Calculated properties

| Formula | Symmetry | Method | Remark | Result |
|---|---|---|---|---|
| In2W2O5 | P21/c | r2SCAN+rVV10 | the magnetic order is undecided | largest atomic moment 0.06 μB; magnetisation 0.01 T; size of the spin polarisation at Fermi level 15 % |
| Fe3Co4In | #229 | PBEsol | - | largest atomic moment 2.83 μB; magnetisation 1.74 T; size of the spin polarisation at Fermi level 28 %; lead of parallel spins over the best other order 99 meV per magnetic atom |